Computed values

* BaV6O11 [Cmcm], neutral Ba monovacancy (v(Ba)), Ba-rich limit: r2SCAN+U E_f 5.68 eV
* NaCuO [I4/mmm], neutral O monovacancy (VO), O-rich limit: r2SCAN E_f 4.33 eV
* rhombohedral CoZrF6 [R-3], neutral F monovacancy (VF), F-rich limit: r2SCAN+U E_f 6.31 eV
* CsRh5S8 [C2/m], neutral Cs monovacancy (VCs), Cs-rich limit: r2SCAN E_f 2.56 eV
* mullite-type Bi2Ga4O9, neutral O monovacancy (VO), Wyckoff 8i, x = 0.13, y = 0.79, z = 0.24, oxygen-rich growth: r2SCAN E_f 4.15 eV
* Cr2NiB2 [Immm], neutral Cr monovacancy (VCr), Cr-rich limit: r2SCAN E_f 3.01 eV
* Ni3Sb4O6F6 [I-43m], neutral O monovacancy (VO), O-rich limit: r2SCAN+U E_f 3.90 eV
* trigonal V6C5, neutral vanadium monovacancy (v(V)), V-rich chemical potential, lattice site 6c, frac. coords. [0.47, 0.22, 0.25]: r2SCAN E_f 4.24 eV